## YAG (Y3Al5O12) (Ia-3d), Pd on Y's site
DD-RSH-CAM results
remark: this charge state isn't settled
distance from the Pd atom to its nearest neighbour, O (charge +3): 1.90 Å
displacement of the Pd atom from the lattice site (charge +3): 0.57 Å